{"compound": "bare W(110)", "system": "surface W atom (bonded to H and 10 W; level with the adsorbate-free surface's top heavy atom; one of 2 alike) beside intact adsorbed Sn(NMe2)4, coverage 0.88 per nm²", "method": "r2SCAN on r2SCAN+rVV10 geometries", "remark": "at best metastable, as a reacted form is lower", "Bader charge of W (ground state) [e]": 0.04, "Bader charge of W (with the core hole, counting its charge) [e]": -0.53}
{"compound": "ZnO (P63mc) with Ti on 1.39% of the Zn sites (5.9×10²⁰ cm⁻³)", "system": "periodic array of neutral dopants, at the undoped r2SCAN lattice", "method": "r2SCAN", "remark": "the same calculation in HSE06 missed its lab check", "change from spin-orbit coupling in the optical effective mass (undoped host with as many electrons in rigid bands) [%]": 0.0}
{"compound": "a-Ga-Zn-O (cation ratio Ga:Zn = 1:5)", "system": "O atom (neighbours Zn at 1.98 Å (which has 4 O), Zn at 2.02 Å (4 O), Zn at 2.10 Å (3 O), Zn at 2.16 Å (4 O), Zn at 2.30 Å (4 O); 2.86 Å from the defect) at an O vacancy (charge 0; the missing O was bonded to 4 Zn; nearest metals Zn at 1.5 Å, Zn at 1.5 Å, Zn at 1.9 Å, Zn at 2.4 Å and Zn at 3.4 Å)", "method": "r2SCAN with half a core hole", "remark": "such values missed their lab check; a learned potential made the glass", "shift of the onset of the O K-edge absorption (relative to the same atom without the defect) [eV]": -0.78, "shift of the centroid of the O K-edge absorption (relative to the same atom without the defect) [eV]": -0.15}
{"compound": "aqueous-phase scission of the tantalum–oxygen bond in TaO(OH)2-OTaO(OH)2 (a molecular model for Ta2O5) by the F⁻ ion", "system": "6 additional explicit water molecules, 1 M etchant, pathway in which the metal first binds the incoming group", "method": "ωB97M-V/C-PCM//B3LYP-D4", "remark": "this method missed its lab check; includes the metal's uptake of water; the metal may hold too few waters; forms with a further bridge, which can be much lower, were left out", "Gibbs energy of the product complex relative to the separated reactants (25 °C) [kJ/mol]": -163.5}
{"compound": "monoclinic HfO2", "system": "Mg_Hf–C_O pair, charge -1, spin 1/2, on the O site with 3 Hf at a mean 2.08 Å, about C1 symmetry, nucleus: O with 1 C at 1.39 Å, 1 Mg at 2.12 Å and 2 Hf at 2.22 to 2.72 Å, 1.39 Å from the atom with the most spin", "method": "r2SCAN on HSE06 geometries", "remark": "this charge is never the stable one", "quadrupole coupling eQVzz/h of ¹⁷O [MHz]": -8.36, "net spin on the atom (in its Voronoi cell) [electrons]": 0.108}
{"compound": "α-cristobalite SiO2(101) with 4.9 single silanols per nm²", "system": "band of the free O-H stretch of hydrogen-bonded OH2 bonded to Y (one mode per cell) at the reacting site before the step Y-O-H* + HfCl4 → Y-O-HfCl3* + HCl (earlier: YCp3 binds at O-H and loses Cp as CpH, then H2O replaces the grafted group's Cp with OH, releasing CpH (twice)), 1.6 nm² cell", "method": "PBEsol", "remark": "not checked against measurements; one OH had gained or lost an atom beforehand, which the equation doesn't show; rough, from few k-points", "infrared intensity (per cell, summed over both in-plane directions) [km/mol]": 7.1}
{"compound": "a shorted capacitor of wurtzite Al0.67Sc0.33N (0001) between Pt(111) electrodes", "system": "8 cation planes thick, ordered alloy with zigzag chains of the rarer cation, fcc Pt strained to fit the film, abrupt single-domain model, with Al in place of the metal of the electrode's first plane at its top interface, polarized toward the top interface, at the interface that the polarization points toward", "method": "r2SCAN+rVV10", "remark": "not checked against measurements; an electrode reconstructed", "areal density of contacts from the film's Al to the electrode's Al [per nm²]": 3.6, "shortest length of contacts from the film's Al to the electrode's Al [Å]": 2.76, "mean length of contacts from the film's Al to the electrode's Al [Å]": 2.76, "areal density of contacts from the film's Sc to the electrode's Al [per nm²]": 10.9, "shortest length of contacts from the film's Sc to the electrode's Al [Å]": 3.13, "mean length of contacts from the film's Sc to the electrode's Al [Å]": 3.14}
{"compound": "reaction H2* + Cl* → HCl* + H* on Al-terminated Al3Ta(110) precovered with 8.6 Cl per nm²", "system": "periodic surface cell of 1.4 square nanometres", "method": "harmonic transition-state theory on optB88-vdW//rev-vdW-DF2", "remark": "the same calculation in rev-vdW-DF2 missed its lab check on clean surfaces' barriers; the surface itself rearranges; an adsorbed state may be short-lived; the layer has a lower arrangement that the search missed; may include a further rebuilding of the surface", "log10 of the forward rate constant in s⁻¹ (200 °C, per site at unit coverages)": -10.0, "log10 of the forward rate constant in s⁻¹ (300 °C, per site at unit coverages)": -6.7, "log10 of the forward rate constant in s⁻¹ (400 °C, per site at unit coverages)": -4.4}
{"compound": "bare rutile SnO2(110)", "system": "ligand transfer O* + COF2 → O-COF* + F*, which hands F to a top Sn atom (originally bonded to 5 O), 1.29 nm² cell", "method": "transition-state theory on rev-vdW-DF2//r2SCAN+rVV10", "remark": "not checked against measurements; a barrierless path may exist; a higher saddle may lie on the way; sensitive to the slab's thickness; the saddle covers only a later part of the step", "log10 of the rate of crossing the barrier in s⁻¹ (from the gas at 1 Torr, per free site, 350 °C)": 4.2, "log10 of the rate constant of crossing the barrier in s⁻¹ (from the adsorbed state, 150 °C)": 4.6, "log10 of the rate constant of crossing the barrier in s⁻¹ (from the adsorbed state, 250 °C)": 6.1, "log10 of the rate constant of crossing the barrier in s⁻¹ (from the adsorbed state, 350 °C)": 7.2}
{"compound": "ZrO2:(Sc,H) in the polar Pca2₁ phase, 3.12% cation-site Sc and 1.56% anion-site H", "system": "σ = 0, single SQS configuration, Zr31ScO63H", "method": "r2SCAN+rVV10", "mean static permittivity (at fixed strain)": 24.7, "static permittivity along the long axis a (at fixed strain)": 21.1, "static permittivity along b (at fixed strain)": 26.3, "static permittivity along the polar axis c (at fixed strain)": 26.7}
{"compound": "V_O+NH near the interface of amorphous HfO2 on amorphous In2O3", "system": "d_int = 2.4 Å (in a-In2O3, from interface #1)", "method": "HSE06", "remark": "one site in one model; the passivant doesn't stay bonded at the defect; the defect moves or rebonds away from this site", "net spin moment (charge state +5) [μB]": 1, "largest Hirshfeld spin of one atom, on N (charge state +5) [μB]": 0.53}
{"compound": "bromine transfer from adsorbed HfBr4 to the Si-terminated HfSi(210) surface (b < c < a setting) to form adsorbed HfBr3", "method": "harmonic transition-state theory on rev-vdW-DF2", "remark": "this method missed its lab check on barriers", "log10 of the forward rate constant in s⁻¹ (200 °C)": 8.6, "log10 of the forward rate constant in s⁻¹ (300 °C)": 9.3, "log10 of the forward rate constant in s⁻¹ (400 °C)": 9.8, "log10 of the backward rate constant in s⁻¹ (300 °C, per site at unit coverages)": 8.1, "log10 of the reaction probability per collision from the gas (300 °C)": 0.0}
{"compound": "AlClI2* dissociating to AlI2* + Cl* on Al/Cu-terminated θ-CuAl2(101)", "method": "r2SCAN+rVV10//rev-vdW-DF2", "remark": "the same calculation in rev-vdW-DF2 missed its lab check", "activation barrier from the adsorbed reactant [eV]": 0.20, "energy of the transition state relative to the gas-phase reactant [eV]": -1.91}
{"compound": "gaseous ZnEtPh", "system": "name: ethyl(phenyl)zinc", "method": "G0W0@ωB97X-D3(BJ)//ωB97X-D3(BJ)", "remark": "not checked against measurements", "binding energy of occupied level 8 (counted from the highest, with levels of like energy grouped) [eV]": 13.3, "binding energy of occupied level 9 (counted from the highest, with levels of like energy grouped) [eV]": 14.2, "binding energy of occupied level 10 (counted from the highest, with levels of like energy grouped) [eV]": 14.3, "binding energy of occupied level 11 (counted from the highest, with levels of like energy grouped) [eV]": 14.7, "binding energy of occupied level 12 (counted from the highest, with levels of like energy grouped) [eV]": 15.1, "binding energy of occupied level 13 (counted from the highest, with levels of like energy grouped) [eV]": 16.3}
{"compound": "single W adatom at a close-packed step of Nb(110)", "method": "RPBE", "remark": "the same calculation in r2SCAN+rVV10 missed its lab check on metal adatoms; the adatom is metastable, as it's lower once it enters or rearranges the surface; the slab's magnetism may be an artefact", "adsorption energy at the step's foot, from the free atom (negative if bound) [eV]": -6.490}
{"compound": "2H-AlN", "system": "Si_Al–Ge_Al pair, charge -1, spin 1/2, about Cs symmetry, nucleus: N with 3 Al at 1.83 to 1.87 Å and 1 Ge at 2.03 Å, 2.03 Å from the atom with the most spin, mean of 2 alike", "method": "r2SCAN on HSE06 geometries", "remark": "this charge is never the stable one", "quadrupole coupling eQVzz/h of ¹⁴N [MHz]": 1.01, "net spin on the atom (in its Voronoi cell) [electrons]": 0.046}
{"compound": "the reaction MoO2Br2* → MoO2Br* + Br* on Si-terminated tetragonal MoSi2(112) precovered with 7.3 H per nm²", "system": "1.24 nm² cell", "method": "harmonic transition-state theory on r2SCAN+rVV10//rev-vdW-DF2", "remark": "the same calculation in rev-vdW-DF2 missed its lab check on clean surfaces' barriers; the saddle has no imaginary mode on a rigid slab; the surface itself rearranges; the layer rearranges into a higher form than its reference, and a lower one may exist; may be too fast, as any rise to the separated fragments isn't counted", "log10 of the reaction probability per collision from the gas (300 °C, if the layer doesn't block it)": 0.0}
{"compound": "fcc Au", "system": "V_Au-mediated In_Au diffusion, path: the lowest for long-range travel", "method": "r2SCAN", "remark": "a rival form or path lies close; the same calculation in PBEsol missed its lab check", "lowest principal value of the saddle's elastic dipole less the ground state's orientation average (positive if it expands the crystal) [eV]": 1.0, "middle principal value of the saddle's elastic dipole less the ground state's orientation average (positive if it expands the crystal) [eV]": 1.4, "highest principal value of the saddle's elastic dipole less the ground state's orientation average (positive if it expands the crystal) [eV]": 5.8}
{"compound": "Ru2Al3", "space_group": "I4/mmm", "system": "Rh migration by the vacancy mechanism, on Ru's site, paired with a vacancy of Ru", "method": "r2SCAN", "remark": "not checked against measurements; an upper bound; activation energies built on it missed their lab check", "migration barrier (within the (001) plane) [eV]": 3.25, "upper bound on the migration barrier (in all three dimensions) [eV]": 6.79, "top of the highest hop in which the guest moves (above the lowest guest-vacancy pair) [eV]": 3.02}
{"compound": "an As dangling bond (backed by one As, one Ga and one In) with added OH near the interface of Al2O3 on As-terminated In0.5Ga0.5As(001)", "system": "1.3 Å into the In0.5Ga0.5As from interface 2, the lower As-terminated (001) face of In0.5Ga0.5As against Al2O3", "method": "HISS", "remark": "one site in one model; the site was built around H, so may be tight; a lower structure may be missing; the passivant doesn't stay bonded at the defect; the defect moves or rebonds away from this site; its depth differs with its charge; not checked against measurements", "passivation reaction energy (negative if exothermic) exchanging atoms with O2 molecules and H2 molecules (Fermi level at mid-gap of In0.5Ga0.5As) [eV]": -3.07, "passivation reaction energy (negative if exothermic) from H2O, releasing 1/2 H2 (Fermi level at mid-gap of In0.5Ga0.5As) [eV]": -0.31}
{"compound": "Gd-doped tetragonal (P42/nmc) HfO2 with Gd on 6.25% of cation sites and compensating vacancies on 1.56% of O sites", "system": "coherent with the (111) plane of the polar phase at -1% biaxial strain, in its own most stable orientation, one SQS supercell (Hf30Gd2O63)", "method": "r2SCAN+rVV10", "remark": "this method missed its lab check; the tetragonal cell is distorted, and is tetragonal only on average", "energy relative to the polar Pca21 film [meV per formula unit]": 29.7}
{"compound": "pentane-2,4-dionate on the Rh(100) surface", "system": "1.82 nm² cell, acac: acetylacetonate", "method": "rev-vdW-DF2", "work function (2.2 per nm²) [eV]": 4.20, "mean Bader charge per adsorbate (2.2 per nm²) [e]": -0.79, "work function (2.8 per nm²) [eV]": 4.17, "mean Bader charge per adsorbate (2.8 per nm²) [e]": -0.76, "work function (3.3 per nm²) [eV]": 3.45, "mean Bader charge per adsorbate (3.3 per nm²) [e]": -0.68}
{"compound": "amorphous InGaZnO4 surface model (OH coverage = 6.9 nm⁻²)", "system": "band of the O-Zn stretch of Zn bonded to two O (mixed with the In-O stretch of O bonded to Ga, In and Zn; one mode per cell) at the reacting site after the step O-H* + O-ZnEt* → (O)2Zn* + C2H6 (earlier: ZnEt2 binds at O-H and loses Et as C2H6), slab model with a cell area of 1.2 nm²", "method": "rev-vdW-DF2", "remark": "one small patch, and a learned potential made the glass; the product may have lower forms", "mean length of the stretching bonds [Å]": 1.827}
{"compound": "dissociation of adsorbed HCOOH into adsorbed HCOO and H on C6H6-precovered Mo(110) (1.7 C6H6 per nm²)", "system": "periodic surface cell of 1.75 square nanometres", "method": "harmonic transition-state theory on optB88-vdW//rev-vdW-DF2", "remark": "the same calculation in rev-vdW-DF2 missed its lab check on clean surfaces' barriers; any barrier to entering the layer is left out", "log10 of the reaction probability per collision from the gas (300 °C, if the layer doesn't block it)": 0.0}
{"compound": "fluorinated rutile GeO2(110) slab with a terminal F density of 5.6 nm⁻² and a bridging F density of 5.6 nm⁻²", "system": "etch step *GeF + HCl(g) → *GeF-Cl + H (on 1 O) (HCl splitting its H-Cl bond), lateral cell size: 1.07 nm²", "method": "r2SCAN+rVV10", "remark": "other bonds change too; sensitive to the slab's thickness; charges from the smooth valence density", "total Bader charge of the atoms that came from the gas (at the transition state) [e]": 0.14}
{"compound": "amorphous MgSiO3", "system": "one He atom, at one cell's bottleneck, in a ring of 1 Mg, 4 Si and 5 O atoms, centred 1.71 Å from the nearest atom of the undisturbed glass, closest contact He to O 2.12 Å, at the transition state", "method": "r2SCAN+rVV10", "remark": "a learned potential made the glass", "harmonic wavenumber of the guest with the glass held still (highest mode) [cm-1]": 710, "harmonic wavenumber of the guest with the glass held still (2nd highest mode) [cm-1]": 430}
{"compound": "hafnium carbide (HfC)", "space_group": "Fm-3m", "system": "tensile axis ∥ [111], all other σij = 0", "method": "RPBE", "true tensile stress (at 15% tensile strain) [GPa]": 53.0}
{"compound": "a-In-Ga-O (cation ratio In:Ga = 1:2)", "system": "12 O atoms (those within 4 Å of the defect) at an O vacancy (charge 0; the missing O was bonded to 3 Ga; nearest metals Ga at 1.6 Å, Ga at 2.0 Å, Ga at 2.1 Å, In at 3.3 Å and Ga at 3.4 Å)", "method": "r2SCAN", "remark": "not checked against measurements; a learned potential made the glass; includes a lasting rearrangement of the glass", "mean initial-state O 1s binding-energy shift (relative to the same atoms without the defect) [eV]": 0.16}
{"compound": "a-In-Ga-O (cation ratio In:Ga = 2:1)", "system": "O atom (neighbours Ga at 1.82 Å (which has 5 O), In at 2.09 Å (5 O), In at 2.31 Å (6 O); 2.55 Å from the defect) at interstitial H (charge -1; as H on metal; nearest metals Ga at 1.7 Å, In at 1.9 Å, Ga at 3.0 Å, In at 3.2 Å and In at 3.4 Å)", "method": "HSE06 ΔSCF on r2SCAN geometries", "remark": "not checked against measurements; a learned potential made the glass; the structure isn't a minimum in HSE06; usually not the lowest form at this charge; without the cell's charged background, about 0.2 eV higher per unit of positive charge", "core-level O 1s binding-energy shift (relative to its element's mean in the defect-free film) [eV]": -0.74}
{"compound": "Ir", "space_group": "Fm-3m", "system": "Mo impurity on the (111) surface, unreconstructed stepped (332) surface, 12.5 Å wide terraces, close-packed B steps with triangular microfacets, one step-edge Ir replaced by Mo every 8.1 Å along the edge", "method": "PBEsol", "height above the unrelaxed step edge [Å]": -0.10, "offset from the unrelaxed step edge towards the lower terrace [Å]": -0.15, "shortest Mo-Ir distance [Å]": 2.53}
{"compound": "polar Pca2_1 Hf0.5Zr0.5O2(111) slab between the (0001) faces of two ruthenium electrodes shorted together", "system": "6 cation planes thick, ordered alloy, hcp Ru strained to fit the film, abrupt single-domain model, polarization counted from cubic fluorite, with W in place of the metal of the electrode's first plane at its top interface", "method": "r2SCAN+rVV10", "remark": "not checked against measurements; such voltages were far off in lab checks, mostly with the wrong sign", "built-in voltage (top electron barrier minus bottom, at zero displacement field) [V]": -0.50}
{"compound": "Ru(0001) with no preadsorbed species", "system": "band of the up-and-down vibration of H bonded to three Ru (one mode per cell) at the reacting site after the step H2O → OH* + H* (H2O dissociates at a bond to H), slab model with a cell area of 1.0 nm²", "method": "rev-vdW-DF2", "remark": "not checked against measurements; the product may have lower forms", "infrared intensity (per cell, field normal to the surface) [km/mol]": 0.2}